wurtzite cadmium selenide, substitutional Zr impurity at the Cd site by DD-RSH-CAM -> d$_{min}$(Zr–Se), q = +2 2.53 Å, Zr off-site displacement, q = +2 0.03 Å